La2ZrInO (P4/mmm, No. 123) by r²SCAN -> calculated density 6.956 g/cm3, mean nearest-neighbour distance 2.601 angstrom, lattice constant a 5.219 angstrom, lattice constant c 4.382 angstrom, average distance from the La site to its 2 nearest neighbors 2.609 angstrom
ZnCdSSe (Cm) by r²SCAN (remark: without LO-TO splitting) -> highest-frequency Γ mode without LO–TO splitting 297 cm-1
hexagonal lithium antimonide (P63/mmc, No. 194) by PET-OMAD-S (machine-learned potential) -> ΔHf -0.65 eV/atom
Hf2GeTiO8 (Cmm2, No. 35), on the lattice of Hf2ZrTiO8 by DD-RSH-CAM -> calculated minimum direct band gap 4.759 eV
CaNi4S2O6 (P-3m1, No. 164) by HSE -> volume 12.6 Å3/atom
InGaAl4Te6 (Cm, No. 8) by rVV10 -> volume 32.8 Å3/atom
Sn2GePb5 (P3m1, No. 156) by PET-OMat-S (machine-learned potential) -> Hill-averaged shear modulus GH 10.70 GPa, Young's modulus (Voigt–Reuss–Hill average) 28.69 GPa, elastic constant C11 45.07 GPa, elastic constant C12 25.88 GPa, elastic constant C13 18.68 GPa, elastic constant C33 52.92 GPa
LaInF6 (R-3) by GGA-PBEsol -> ε(0) 6.3
Rh2CuAl4 (P4/mmm, No. 123) by PBEsol+SOC (remark: doubtful: it includes the strain energy of another functional's geometry) -> ΔHf -0.65 eV/atom
MAX-phase Ta2GaC, +1.2% biaxial strain in the (0001) plane by r²SCAN -> lattice constant a 3.144 angstrom, lattice constant c 13.39 angstrom, calculated density 12.86 g/cm3, mean nearest-neighbour distance 2.338 angstrom, minimum first-shell distance around Ta 2.184 angstrom, maximum distance from Ta to its first-shell neighbors 2.184 angstrom [lab value: unstrained Ta2GaC (MAX phase, P63/mmc): a = 3.1, c = 13.57 Å; unstrained Ta2GaC (P63/mmc): density 13.05 g/cm³ (theoretical density from lattice parameters)]
AgCu5 (P4/mmm, No. 123) by WC -> lowest zone-center optical phonon frequency (negative if imaginary) 91.10 cm-1
Zn3InAl (P63mc) by r²SCAN -> volume 17.2 Å3/atom